DFT results

Within DFT (r2SCAN), the Si_i^× defect in Ba2Pt3ZnSi4 in P-4m2 (30-atom supercell, elemental reference states) (remark: doubtful) is found to have a formation energy of 1.26 eV.